Task: estimate the r2SCAN result for Pt.
Answer: density of states at the Fermi level 1.927 states/eV per atom, mean Fermi velocity 4.073 10⁵ m/s, shear modulus (Hill average) 55.19 GPa, Young's modulus (Hill average) 155.1 GPa, elastic constant C11 332.9 GPa and elastic constant C12 242.6 GPa
Measurements on it find a shear modulus of 64 GPa (approximate, sample dependent), a Young's modulus of 165 GPa (298 K), a C11 of 346 GPa (single crystal) and a C12 of 251 GPa (cubic, single crystal, 298 K).

Task: estimate the PBE+D3(BJ) result for tetragonal In₂SbBi [P4mm] (at 6 GPa).
Answer: density of states at the Fermi level 0.387 states/eV per atom and mean Fermi velocity 7.287 10⁵ m/s

Task: estimate the LDA result for cubic NbMnCoGa [F4̄3m].
Answer: density of states at the Fermi level 0.116 states/eV per atom

Task: estimate the AM05 result for Heusler MgNi₂In.
Answer: density of states at the Fermi level 0.568 states/eV per atom and mean Fermi velocity 6.130 10⁵ m/s

Q: What does PBE+D3(BJ) give for trigonal HfReS₂Se₂ [P3m1]?
A: The density of states at the Fermi level is 0.595 states/eV per atom.

Q: What does PBE give for orthorhombic TiVSi₂ [Cmmm] (at 8 GPa)?
A: The density of states at the Fermi level is 0.637 states/eV per atom.

Q: What does PBE give for hexagonal TaGe [P6₃/mmc] (remark: doubtful)?
A: The density of states at the Fermi level is 0.890 states/eV per atom and the mean Fermi velocity is 3.696 10⁵ m/s.

Task: estimate the LDA result for trigonal ZrNbN₂ [P3m1] (+2.25% shear strain between [1-100] and [0001]).
Answer: density of states at the Fermi level 0.806 states/eV per atom, mean Fermi velocity 2.711 10⁵ m/s, energy relative to the unstrained cell 0.888 meV/atom and shear stress 0.902 GPa

Task: estimate the PBEsol result for orthorhombic ordered FeSe₀.₇₅Te₀.₂₅ [Pmm2] (+2% biaxial strain in the (001) plane).
Answer: density of states at the Fermi level 1.063 states/eV per atom, largest spin moment on one atom 2.076 μB and mean in-plane stress, positive in tension 2.692 GPa

Task: estimate the vdW-DF-C09 result for tetragonal SrPbZrOsO₆ [I4̄].
Answer: density of states at the Fermi level 0.297 states/eV per atom, spin polarisation near the Fermi level -66.68 % and largest spin moment on one atom 1.265 μB

Q: What does AM05 give for WC-type MoN [P6̄m2]?
A: The density of states at the Fermi level is 0.542 states/eV per atom and the mean Fermi velocity is 6.360 10⁵ m/s.

Q: What does PBE give for orthorhombic ordered TiGa₀.₂₅Al₀.₇₅ [Pmmm] (+1% biaxial strain in the (010) plane)?
A: The density of states at the Fermi level is 0.862 states/eV per atom and the mean in-plane stress, positive in tension is 2.184 GPa.

Task: estimate the r2SCAN+SOC result for hexagonal CoTe [P6₃/mmc] (-1.5% biaxial strain in the (0001) plane).
Answer: density of states at the Fermi level 0.615 states/eV per atom, energy relative to the unstrained cell 5.304 meV/atom and mean in-plane stress, positive in tension -3.364 GPa

Task: estimate the r2SCAN result for L12 Ni₃Fe (-3% biaxial strain in the (001) plane).
Answer: density of states at the Fermi level 0.612 states/eV per atom, mean Fermi velocity 3.967 10⁵ m/s, spin polarisation near the Fermi level -57.21 %, largest spin moment on one atom 3.137 μB, energy relative to the unstrained cell 19.20 meV/atom and mean in-plane stress, positive in tension -10.34 GPa
Experiment gives unstrained Ni3Fe (Pm-3m) an ordered moment of 3 μB (for Fe, ordered alloy, approximate value, neutron scattering).

Task: estimate the rVV10 result for orthorhombic TlInAsBr [Fmmm] (+2% biaxial strain in the (100) plane, other dimensions held).
Answer: density of states at the Fermi level 0.189 states/eV per atom

Task: estimate the PBE result for tetragonal MnCo [P4/mmm] (-1% biaxial strain in the (110) plane).
Answer: density of states at the Fermi level 1.011 states/eV per atom, mean Fermi velocity 3.857 10⁵ m/s, spin polarisation near the Fermi level 40.93 % and largest spin moment on one atom 1.014 μB

Q: What does PBE give for hexagonal WC [P6₃mc]?
A: The density of states at the Fermi level is 0.377 states/eV per atom.

Q: What does PBEsol give for rhombohedral CoRuSi₂Ge₂ [R3̄m] (on the lattice of CoNiSi2Ge2)?
A: The density of states at the Fermi level is 0.496 states/eV per atom.

Task: estimate the r2SCAN result for tetragonal Pb₂TiRuO₆ [I4/m].
Answer: density of states at the Fermi level 0.242 states/eV per atom, spin polarisation near the Fermi level -100 % and largest spin moment on one atom 1.111 μB

Q: What does AM05 give for rhombohedral ordered Hf₀.₅Zr₀.₅Se₂ [R3̄m]?
A: The density of states at the Fermi level is 0.342 states/eV per atom.

Task: estimate the PBE+rVV10L result for monoclinic PtNi₅ [C2/m].
Answer: density of states at the Fermi level 1.673 states/eV per atom, spin polarisation near the Fermi level -79.74 % and largest spin moment on one atom 0.698 μB

Q: What does r2SCAN give for monoclinic FeNbSe₄ [Cm] (+1% biaxial strain in the (100) plane, other dimensions held)?
A: The density of states at the Fermi level is 0.240 states/eV per atom.

Task: estimate the WC+SOC result for rhombohedral ordered InP₀.₅Sb₀.₅ [R3̄m].
Answer: density of states at the Fermi level 0.496 states/eV per atom

Q: What does r2SCAN give for monoclinic PtNi₃GeSi₃ [Pm]?
A: The density of states at the Fermi level is 0.289 states/eV per atom.

Task: estimate the PBE result for TiMo3N4 [P-6m2].
Answer: density of states at the Fermi level 0.460 states/eV per atom

Q: What does PBE give for tetragonal Ba₂TiNbO₆ [P4/mmm] (on the lattice of Sr2TiNbO6)?
A: The density of states at the Fermi level is 0.201 states/eV per atom.

Task: estimate the PBEsol result for tetragonal SrCuNiAs₂ [I4̄m2] (-3% uniaxial strain along [100]).
Answer: density of states at the Fermi level 0.398 states/eV per atom, energy relative to the unstrained cell 5.218 meV/atom and uniaxial stress, positive in tension -2.910 GPa

Q: What does PBE give for cubic Sc₃AlN [Pm3̄m]?
A: The density of states at the Fermi level is 0.499 states/eV per atom.

Q: What does vdW-DF-C09 give for tetragonal TaIrAl₂ [I4̄m2] (on the lattice of TaNiAl2)?
A: The density of states at the Fermi level is 0.537 states/eV per atom and the mean Fermi velocity is 3.621 10⁵ m/s.

Q: What does LDA give for monoclinic Pt₂CoNiSi₄ [Pm]?
A: The density of states at the Fermi level is 0.290 states/eV per atom.

Task: estimate the r2SCAN result for cubic TiMo [Pm3̄m].
Answer: density of states at the Fermi level 1.858 states/eV per atom and mean Fermi velocity 4.253 10⁵ m/s

Task: estimate the PBE result for rhombohedral ordered In₀.₅Ga₀.₅Bi [R3m].
Answer: density of states at the Fermi level 0.125 states/eV per atom